{"compound": "ZrPt4S5Se5", "space_group": "No. 8", "system": "2D sheet, 2-layer", "method": "r²SCAN+D3(BJ)-ATM", "cleavage energy [J/m2]": 0.29}
{"compound": "LiScI4", "space_group": "No. 12", "system": "2D sheet, 1L nanosheet", "method": "r²SCAN+D3(BJ)", "cleavage energy [J/m2]": 0.20}
{"compound": "ZrTe", "space_group": "No. 129", "system": "2D sheet, 3-layer", "method": "vdW-DF3-opt2", "cleavage energy [J/m2]": 0.65}
{"compound": "RaGa2Br6", "space_group": "No. 146", "system": "2D sheet, 2-layer", "method": "r²SCAN+D3(BJ)+SOC", "cleavage energy [J/m2]": 0.15}
{"compound": "ZrS3", "space_group": "No. 11", "system": "2D sheet, 1L nanosheet", "method": "rev-vdW-DF2", "cleavage energy [J/m2]": 0.33}
{"compound": "PtSSe", "space_group": "No. 164", "system": "2D sheet, 4-layer", "method": "optB88-vdW", "cleavage energy [J/m2]": 0.57}
{"compound": "NbW3S8", "space_group": "No. 6", "system": "2D sheet, 1L nanosheet", "method": "rVV10", "cleavage energy [J/m2]": 0.49}
{"compound": "WMo2S4Te2", "space_group": "No. 8", "system": "2D sheet, 1L nanosheet", "method": "HSE06+D3", "cleavage energy [J/m2]": 0.36}
{"compound": "SbS2", "space_group": "No. 12", "system": "2D sheet, 2-layer", "method": "HSE06+D3", "cleavage energy [J/m2]": 0.30}
{"compound": "Pt3NiO8", "space_group": "No. 166", "system": "2D sheet, 1L nanosheet", "method": "rVV10", "cleavage energy [J/m2]": 0.46}
{"compound": "VPtS2Se2", "space_group": "No. 12", "system": "2D sheet, 1L nanosheet", "method": "r²SCAN+D3(BJ)", "cleavage energy [J/m2]": 0.46}
{"compound": "TlHCl2", "space_group": "No. 11", "system": "2D sheet, 2-layer", "method": "rVV10", "cleavage energy [J/m2]": 0.22}